First-principles data

With DFT-HSE06, we obtain for Sn substituting for Hf in HfTa2N (P4/nmm) (1 in 8) a density of states within about 0.4 eV of the Fermi level of 0.503 states/eV per atom.

Calculations on S substituting for N (next to 6 Mo) in TiMo3N4 (P63/mmc) (1 in 16) with DFT-r2SCAN yield a density of states within about 0.4 eV of the Fermi level of 0.496 states/eV per atom.